DFT results

HSE06 gives the H interstitial at the interface of coherently strained Si₀.₅Ge₀.₅ on Si(001) (8.1 Å into the Si0.5Ge0.5 from interface 1, bonded to 1 Ge + 1 Si at charge +1, bonded to 1 Si at charge -1) (remark: one site in one model; this method missed its lab check; includes rebonding) a configuration-coordinate difference ΔQ between the +1 and -1 charge states of 7.4 amu^½ Å.
HISS gives Ge on C's site next to a vacancy of C in C (Fd-3m) (net spin 1 μB at charge +1 and 2 μB at charge 0) a configuration-coordinate difference ΔQ between the q = +1 and q = 0 equilibrium geometries of 0.41 amu^½ Å and a maximum atomic displacement between charge states +1 and 0 of 0.04 Å.
HSE06 gives Cr substituting for Si (CrSi) in quartz (silicon(IV) oxide) (P3₂21, No. 154) (net spin 1 μB at charge +1 and 2 μB at charge 0) a configuration-coordinate difference ΔQ between the q = +1 and q = 0 equilibrium geometries of 1.46 amu^½ Å and a maximum atomic displacement between charge states +1 and 0 of 0.09 Å.
DD-r²SCAN predicts that interstitial Rh (Rhᵢ) in beta-trisilicon tetranitride (P6₃/m, No. 176) (net spin 0 μB at charge -1 and 1 μB at charge -2) (remark: one charge is never the lowest (negative U)) has a configuration-coordinate difference ΔQ between the q = -1 and q = -2 equilibrium geometries of 2.55 amu^½ Å and a maximum atomic displacement between charge states -1 and -2 of 0.19 Å.
DD-r²SCAN predicts that a vacancy–P defect pair (VSi–PC) in 4H-carborundum (P6₃mc, No. 186) (on the hexagonal site of C and the quasi-cubic site of Si, net spin 1 μB at charge -2 and 0 μB at charge -3, in a metastable form at charge -3) (remark: the same atoms are lower as another defect) has a configuration-coordinate difference ΔQ between the q = -2 and q = -3 equilibrium geometries of 1.08 amu^½ Å and a maximum atomic displacement between charge states -2 and -3 of 0.13 Å.
DD-r²SCAN gives a missing O atom (VO) in hexagonal lanthanum sesquioxide (P-3m1, No. 164) (on the O site with 6 La neighbours at a mean 2.73 Å, net spin 0 μB at charge 0 and 1 μB at charge -1) (remark: one charge is never the lowest (negative U)) a configuration-coordinate difference ΔQ between the q = 0 and q = -1 equilibrium geometries of 2.68 amu^½ Å and a maximum atomic displacement between charge states 0 and -1 of 0.11 Å.
DD-r²SCAN predicts that a F–Au defect pair (Fᵢ–Au_Si) in elemental silicon-I (net spin 1 μB at charge +1 and 2 μB at charge 0) (remark: it has rearranged away from the named sites; the spin is unsure) has a configuration-coordinate difference ΔQ between the q = +1 and q = 0 equilibrium geometries of 2.38 amu^½ Å and a maximum atomic displacement between charge states +1 and 0 of 0.14 Å.
HSE06 gives O_i point defect near the SiO₂-on-Si₃N₄ interface (1.9 Å into the amorphous SiO2 from interface 1, bonded to 2 Si at charge +2, bonded to 2 Si at charge -2) (remark: one site in one model; a metastable level; includes a wider rearrangement of the stack; the defect moves or rebonds away from this site; this method missed its lab check; includes rebonding) a configuration-coordinate difference ΔQ between the 0 and -1 charge states of 17.7 amu^½ Å.
HSE06 gives oxygen interstitial close to the amorphous HfO₂/amorphous SiO₂ interface (2.2 Å into the amorphous SiO2 from interface 2, bonded to 1 O + 1 Si at charge 0, bonded to 1 Hf + 1 Si at charge -2) (remark: one site in one model; includes a wider rearrangement of the stack; not converged with the cell's size; this method missed its lab check; includes rebonding) a configuration-coordinate difference ΔQ between the 0 and -2 charge states of 28.4 amu^½ Å.
HSE06 gives Si substituting for N (SiN) in hexagonal gallium mononitride (net spin 1 μB at charge 0 and 0 μB at charge -1) a configuration-coordinate difference ΔQ between the q = 0 and q = -1 equilibrium geometries of 1.50 amu^½ Å and a maximum atomic displacement between charge states 0 and -1 of 0.08 Å.
HSE06 gives Hg substituting for Zr (HgZr) in monoclinic zirconium(IV) oxide (P2₁/c, No. 14) (net spin 1 μB at charge -3 and 0 μB at charge -4) (remark: one charge is never the lowest (negative U); it has rearranged away from the named sites) a configuration-coordinate difference ΔQ between the q = -3 and q = -4 equilibrium geometries of 6.92 amu^½ Å and a maximum atomic displacement between charge states -3 and -4 of 0.45 Å.
HISS gives C substituting for O (CO) in beta-gallium sesquioxide (C2/m, No. 12) (on the O site with 3 Ga neighbours at a mean 1.91 Å, net spin 1 μB at charge +3 and 0 μB at charge +2, in a metastable form at charge +2) (remark: it has rearranged away from the named sites; one charge is never the lowest (negative U)) a configuration-coordinate difference ΔQ between the q = +3 and q = +2 equilibrium geometries of 4.60 amu^½ Å and a maximum atomic displacement between charge states +3 and +2 of 0.36 Å.
DD-r²SCAN gives a vacancy of Ge in zinc-blende SiGe (F-43m) (an ordered alloy, net spin 1 μB at charge -1 and 2 μB at charge -2) (remark: the same atoms are lower as another defect; the spin is unsure) a configuration-coordinate difference ΔQ between the q = -1 and q = -2 equilibrium geometries of 3.20 amu^½ Å and a maximum atomic displacement between charge states -1 and -2 of 0.19 Å.
r2SCAN gives Ti substituting for Hf (TiHf) in ferroelectric orthorhombic hafnium(IV) oxide (net spin 1 μB at charge +1 and 0 μB at charge 0) (remark: the same atoms are lower as another defect; one charge would lose its carrier to a band) a configuration-coordinate difference ΔQ between the q = +1 and q = 0 equilibrium geometries of 2.56 amu^½ Å and a maximum atomic displacement between charge states +1 and 0 of 0.19 Å.
HISS gives an oxygen–indium divacancy (VO–VIn) in indium gallium zinc oxide (P2/m, No. 10) (with its cations ordered, on the In site with 6 O neighbours at a mean 2.19 Å and the O site with 3 In + 1 Zn neighbours at a mean 2.12 Å, net spin 1 μB at charge +2 and 2 μB at charge +1, in a metastable form at charge +1) (remark: one charge is never the lowest (negative U)) a configuration-coordinate difference ΔQ between the q = +2 and q = +1 equilibrium geometries of 4.79 amu^½ Å and a maximum atomic displacement between charge states +2 and +1 of 0.26 Å.
r2SCAN predicts that a missing O atom (VO) in zincite (zinc monoxide) (net spin 0 μB at charge +2 and 1 μB at charge +1) (remark: one charge is never the lowest (negative U)) has a configuration-coordinate difference ΔQ between the q = +2 and q = +1 equilibrium geometries of 6.65 amu^½ Å and a maximum atomic displacement between charge states +2 and +1 of 0.40 Å.
HSE06 gives interstitial O near the interface of amorphous Al2O3 on amorphous InGaZnO4 (2.3 Å into the amorphous Al2O3 from interface 1, bonded to 1 Al + 1 In + 1 O at charge +1, bonded to 2 Al + 1 In at charge -2) (remark: one site in one model; includes a wider rearrangement of the stack; not converged with the cell's size; this method missed its lab check; includes rebonding) a configuration-coordinate difference ΔQ between the 0 and -2 charge states of 12.1 amu^½ Å.
HSE06 gives Ru substituting for Al (RuAl) in sapphire (aluminum(III) oxide) (net spin 2 μB at charge +1 and 1 μB at charge 0) a configuration-coordinate difference ΔQ between the q = +1 and q = 0 equilibrium geometries of 0.92 amu^½ Å and a maximum atomic displacement between charge states +1 and 0 of 0.09 Å.
HSE06 gives an O vacancy near the interface of amorphous Al₂O₃ on bixbyite In₂O₃(001) (0.0 Å into the bixbyite In2O3 from interface 1, at a site bonded to 1 Al + 2 In) (remark: one site in one model; not converged with the cell's size; this method missed its lab check; includes rebonding) a configuration-coordinate difference ΔQ between the +2 and 0 charge states of 15.4 amu^½ Å.
HSE06 predicts that a-Al₂O₃/a-InGaZn₄O₇ interface with a nearby oxygen vacancy (4.1 Å into the amorphous Al2O3 from interface 1, at a site bonded to 3 Al) (remark: one site in one model; one charge is only metastable; the defect moves or rebonds away from this site; not converged with the cell's size; a lower structure may be missing; this method missed its lab check; includes rebonding) has a configuration-coordinate difference ΔQ between the +2 and 0 charge states of 17.5 amu^½ Å.
HSE06 predicts that a-SiO₂/a-InGaZnO₄ interface with a nearby oxygen vacancy (5.4 Å into the amorphous InGaZnO4 from interface 1, at a site bonded to 2 Ga + 1 In + 1 Zn) (remark: one site in one model; one charge is only metastable; the glass itself may hold the carrier; not converged with the cell's size; a lower structure may be missing; this method missed its lab check; includes rebonding) has a configuration-coordinate difference ΔQ between the +2 and 0 charge states of 28.3 amu^½ Å.
HSE06 predicts that a near-interface dangling-bond defect on a Si atom bonded to three O atoms, in SiO₂ on the polar (0001)/(000-1) surfaces of 4H-SiC (4.6 Å into the amorphous SiO2 from interface 1, the Si face, (0001), of 4H-SiC against SiO2) (remark: one site in one model; this method missed its lab check; includes rebonding) has a configuration-coordinate difference ΔQ between the +1 and 0 charge states of 6.7 amu^½ Å.
HSE06+D3(BJ) predicts that V_O near the interface of amorphous HfO₂ deposited on monolayer MoS₂ (1.1 Å into the amorphous HfO2 from interface 1, at a site bonded to 2 Hf) (remark: one site in one model; one charge is only metastable; the defect moves or rebonds away from this site; not converged with the cell's size; a lower structure may be missing; this method missed its lab check; includes rebonding) has a configuration-coordinate difference ΔQ between the +2 and 0 charge states of 50.4 amu^½ Å.
HSE06 gives Ag substituting for Ti (AgTi) in rutile titanium(IV) oxide (P4₂/mnm, No. 136) (net spin 0 μB at charge +1 and 1 μB at charge 0) (remark: the same atoms are lower as another defect; depends on the cell's size) a configuration-coordinate difference ΔQ between the q = +1 and q = 0 equilibrium geometries of 2.24 amu^½ Å and a maximum atomic displacement between charge states +1 and 0 of 0.13 Å.